Simulation summary

r2SCAN+U shifted to the HSE06 gap run on CrV5O12 (C2) finished: refractive index n for 589 nm light polarised almost normal to the a–b plane = 2.42, principal refractive index at 589 nm (6° from a) = 2.77, refractive index n_b at 589 nm = 2.91
r2SCAN shifted to the HSE06 gap run on Tl2FePuO8 (P-1) finished: principal refractive index at 589 nm (43° from a) = 2.26, principal index of refraction at λ = 589 nm with vibration direction 21° from c = 2.86, index of refraction at 46° to the b-axis for a wavelength of 589 nm = 3.16
r2SCAN+U shifted to the HSE06 gap run on Sr2NiPaO6 (C2/m) finished: refractive index at 589 nm normal to the bc plane = 2.14, refractive index n_b at 589 nm = 2.63, n (E ∥ c, λ = 589 nm) = 2.68
r2SCAN+rVV10 shifted to the HSE06 gap run on Li2Pu2Br7 (P-1) finished: principal refractive index at 589 nm (31° from a) = 1.60, index of refraction at 41° to the b-axis for a wavelength of 589 nm = 1.72, index of refraction at 49° to the b-axis for a wavelength of 589 nm = 1.76
r2SCAN+rVV10 shifted to the HSE06 gap run on C12H10N2O7S2Zn2 (P-1) finished: principal refractive index at 589 nm (34° from a) = 1.63, principal index of refraction at λ = 589 nm with vibration direction 30° from c = 1.96, index of refraction at 44° to the b-axis for a wavelength of 589 nm = 2.14
r2SCAN+U shifted to the HSE06 gap run on K2TlUCl8 (P2/m) finished: refractive index n for 589 nm light polarised almost normal to the a–b plane = 1.76, refractive index n_b at 589 nm = 1.79, principal refractive index at 589 nm (9° from a) = 1.79
r2SCAN shifted to the HSE06 gap with spin–orbit coupling run on TlUO3F (P21/m) finished: principal index of refraction at λ = 589 nm with vibration direction 56° from c = 2.10, refractive index n_b at 589 nm = 2.13, principal refractive index at 589 nm (19° from a) = 2.23
r2SCAN shifted to the HSE06 gap with spin–orbit coupling run on NaPb2InCl6 (R3) finished: refractive index for 589 nm light polarised normal to the c axis = 2.15, n (E ∥ c, λ = 589 nm) = 2.17
r2SCAN+U shifted to the HSE06 gap run on Na2SrU2O7 (I4/mmm) finished: refractive index for 589 nm light polarised normal to the c axis = 1.93, n (E ∥ c, λ = 589 nm) = 1.99
r2SCAN+rVV10 shifted to the HSE06 gap run on ordered Ba0.5Ca0.5Te (R-3m) finished: refractive index for 589 nm light polarised normal to the c axis = 2.58, n (E ∥ c, λ = 589 nm) = 2.61
r2SCAN+rVV10 shifted to the HSE06 gap run on C16H34N6O4S2 (P-1) finished: principal refractive index at 589 nm (27° from a) = 1.59, principal index of refraction at λ = 589 nm with vibration direction 58° from c = 1.72, index of refraction at 24° to the b-axis for a wavelength of 589 nm = 1.91
r2SCAN+rVV10 shifted to the HSE06 gap run on C4H4N2O2 (Pbca) finished: refractive index for 589 nm light polarised parallel to the a-axis = 1.57, refractive index n_b at 589 nm = 1.79, n (E ∥ c, λ = 589 nm) = 1.56
r2SCAN shifted to the HSE06 gap run on ordered Na1.5Li0.5TiSe3 (C2/m) finished: principal refractive index at 589 nm (3° from a) = 2.63, refractive index n_b at 589 nm = 2.76, refractive index n for 589 nm light polarised almost normal to the a–b plane = 3.32
r2SCAN+rVV10 shifted to the HSE06 gap run on Cu2WTe4 (P-42m) finished: refractive index for 589 nm light polarised normal to the c axis = 4.71, n (E ∥ c, λ = 589 nm) = 4.26
r2SCAN+U shifted to the HSE06 gap run on BaYFe2O5 (Pmma) finished: refractive index for 589 nm light polarised parallel to the a-axis = 2.33, refractive index n_b at 589 nm = 2.28, n (E ∥ c, λ = 589 nm) = 2.23
r2SCAN+rVV10 shifted to the HSE06 gap run on TlSr2PuBr8 (P2/m) finished: principal index of refraction at λ = 589 nm with vibration direction 21° from c = 1.78, principal refractive index at 589 nm (21° from a) = 1.80, refractive index n_b at 589 nm = 1.82